crystal	space group	case	functional	result
PdAuAgIn	I-4m2	Ni substituting for Pd, 1 in 8	r²SCAN	lattice constant a 4.209 Å; unit-cell parameter c 7.797 Å; average bond length at the dopant site (12 nearest neighbors) 2.869 Å; lattice volume change on a per-atom basis -0.743 %
MgPdGa	Pnma	-	r²SCAN	lattice constant a 5.850 Å; lattice constant b 4.176 Å; unit-cell parameter c 8.079 Å; ρ_calc 6.746 g/cm^3; mean nearest-neighbour distance 2.598 Å; shortest interatomic distance 2.525 Å